Calculated properties

compound & symmetry & method & density of states within about 0.2 eV of the Fermi level [states/eV per atom] & mean Fermi velocity [10⁵ m/s] \\
\hline
L12 TiAl3 & Pm-3m & WC & 0.593 & 5.180 \\